We ran HSE06+D3 on tetragonal AgGaS$_{2}$ and found that its heat of formation is -0.6 eV atom⁻¹. Measurements on it find a formation enthalpy of -302.8 kJ/mol (298 K, EMF).

We ran DD-RSH-CAM with spin-orbit coupling on Rb2SrTaO3N (space group Pc) and found that its calculated lowest direct band-to-band transition energy minus band gap in DD-RSH-CAM is 0.09 eV.

We ran DFT-r2SCAN on monoclinic Ti$_{10}$O$_{19}$ (space group #12) and found that its bulk modulus K is 126 GPa.

When FePd3 (space group I4/mmm) is calculated with DFT-r2SCAN, the largest atom-resolved magnetic moment is 3.52 μ_B, the magnetization is 0.85 T, the absolute value of the spin polarization at E$_{F}$ is 33 % and the E(lowest non-FM order) − E(FM) is 124 meV per magnetic atom. As measured, FePd3 (Cu3Au type, Pm-3m) has an ordered moment of 2.73 μB (for Fe, 300 K, neutron diffraction and magnetization) and a saturation moment per atom of 1.09 μB (0 K, ordered state).

When orthorhombic Hf$_{3}$N$_{2}$ (space group #71) is calculated with DFT-r2SCAN, the V/N is 14 A^3/atom.

We ran DFT-r2SCAN on monoclinic Ti$_{8}$O$_{15}$ (space group #12) and found that its bulk modulus K is 90 GPa.

We ran DFT-r2SCAN on tetragonal CaNdRu$_{2}$Al$_{2}$B (space group #107) and found that its V/N is 19 A^3/atom.

When Pt35SnS36 (space group Pmm2) is calculated with HSEsol, the calculated bandgap is 0.7 eV.

When hexagonal NbCuAg(0001) (space group #187) is calculated with DFT-r2SCAN, the surface energy per unit area is 1.9 J/m^2.

We ran DFT-r2SCAN on hexagonal LaScGe (space group #189) and found that its bulk modulus K is 66 GPa.

We ran DFT-r2SCAN on orthorhombic Cs$_{2}$AgVSe$_{2}$S$_{2}$ (space group #43) and found that its heat of formation is -1.1 eV atom⁻¹.

We ran DFT-r2SCAN on Sr3SnO4(O2) (space group P21/c) and found that its V/N is 15 A^3/atom.

We ran a learned potential, on a structure that the potential relaxed and DFT didn't on YP3N6 (space group Pa-3) and found that its volume of the MLFF-optimized structure without DFT optimization is 11.75 A^3/atom, its energy of formation ΔE$_{f}$ from a machine-learned interatomic potential at the geometry optimized with that potential rather than DFT is -0.747 eV atom⁻¹ and its energy relative to competing phases from a machine-learning potential, on a geometry optimized with the potential but not with DFT is 135 meV per atom.

We ran DFT-r2SCAN on hexagonal Cs$_{2}$La$_{6}$Ge$_{5}$Se$_{7}$(0001) (space group #189) and found that its vacuum work function is 1.6 eV.

When MnPt4 (space group I4/m) is calculated with DFT-r2SCAN, the magnetic moment is 0.0 μB/atom.

When tetragonal Ag$_{8}$ReP$_{7}$N$_{16}$ (space group #81) is calculated with r2SCANh, the largest atom-resolved magnetic moment is 0.72 μ_B, the magnetization is 0.00 T and the E(lowest non-FM order) − E(FM) is -11.1 meV per magnetic atom.